r2SCAN predicts that a C14 Laves phase BaMg₂(0001) slab (outermost layer a half layer of Mg, subsurface Ba) has a work function of 2.2 eV.
r2SCAN gives a Ni₈Ir(100) slab [#139] (outermost layer 3 Ni, subsurface Ni₂Ir) a work function of 4.5 eV.